First-principles data

compound  case  functional  remark  result
an extra Ti atom in amorphous Ru50Zr50  relaxed from the largest voids, mean over sites  PBEsol on r2SCAN geometries  not checked against measurements; a learned potential made the glass; some hops end in hardly any well  saddle-point energy of the lowest-barrier hop relative to bulk Ti 1.02 eV
additional niobium atom in the amorphous TaN matrix  initial guess: largest voids, structure relaxed, mean across sites  r²SCAN  this method missed its lab check; a learned potential made the glass; other atoms move most in some hops; an estimate, as the glass settled further at some sites; single hops understate the barrier to diffusion  saddle-point energy of the lowest-barrier hop relative to bulk Nb 2.61 eV
an extra Sn atom in amorphous Ir45Ta55  relaxed from the largest voids, mean over sites  RPBE on r2SCAN geometries  not checked against measurements; a learned potential made the glass; other atoms move most in some hops  saddle-point energy of the lowest-barrier hop relative to bulk Sn 2.40 eV
an extra Sn atom in amorphous Ru50Zr50  relaxed from the largest voids, mean over sites  RPBE on r2SCAN geometries  not checked against measurements; a learned potential made the glass; other atoms move most in some hops  saddle-point energy of the lowest-barrier hop relative to bulk Sn 1.01 eV
an extra K atom in amorphous Ru80P20  relaxed from the largest voids, mean over sites  r²SCAN  not checked against measurements; a learned potential made the glass; a lower path may be missing  saddle-point energy of the lowest-barrier hop relative to bulk K 5.91 eV
additional gold atom in the amorphous Cu$_{50}$Zr$_{50}$ matrix  initial guess: largest voids, structure relaxed, mean across sites  r²SCAN  not checked against measurements; a learned potential made the glass; other atoms move most in some hops  saddle-point energy of the lowest-barrier hop relative to bulk Au 0.20 eV
additional potassium atom in the amorphous Ni$_{55}$W$_{45}$ matrix  initial guess: largest voids, structure relaxed, mean across sites  PBEsol on r2SCAN geometries  not checked against measurements; a learned potential made the glass; other atoms move most in some hops  saddle-point energy of the lowest-barrier hop relative to bulk K 7.48 eV
additional germanium atom in the amorphous Ni$_{55}$W$_{45}$ matrix  initial guess: largest voids, structure relaxed, mean across sites  PBEsol on r2SCAN geometries  not checked against measurements; a learned potential made the glass; other atoms move most in some hops; some hops end in hardly any well  saddle-point energy of the lowest-barrier hop relative to bulk Ge 1.45 eV
additional antimony atom in the amorphous TiB$_{2}$ matrix  initial guess: largest voids, structure relaxed, mean across sites  PBEsol on r2SCAN geometries  the same calculation in r2SCAN missed its lab check; a learned potential made the glass; an estimate, as the glass settled further at some sites; the glass settled further at some sites; other atoms move most in some hops; single hops understate the barrier to diffusion  saddle-point energy of the lowest-barrier hop relative to bulk Sb 4.96 eV
additional aluminum atom in the amorphous W$_{36}$Si$_{14}$N$_{50}$ matrix  initial guess: largest voids, structure relaxed, mean across sites  PBEsol on r2SCAN geometries  the same calculation in r2SCAN missed its lab check; a learned potential made the glass; the glass settled further at some sites; an estimate, as the glass settled further at some sites; single hops understate the barrier to diffusion  saddle-point energy of the lowest-barrier hop relative to bulk Al 0.21 eV
additional zirconium atom in the amorphous TiN matrix  initial guess: largest voids, structure relaxed, mean across sites  RPBE on r2SCAN geometries  the same calculation in r2SCAN missed its lab check; a learned potential made the glass; an estimate, as the glass settled further at some sites; single hops understate the barrier to diffusion  saddle-point energy of the lowest-barrier hop relative to bulk Zr 0.74 eV
an extra Ga atom in amorphous TaB2  relaxed from the largest voids, mean over sites  RPBE on r2SCAN geometries  the same calculation in r2SCAN missed its lab check; a learned potential made the glass; an estimate, as the glass settled further at some sites; other atoms move most in some hops; single hops understate the barrier to diffusion  saddle-point energy of the lowest-barrier hop relative to bulk Ga 3.73 eV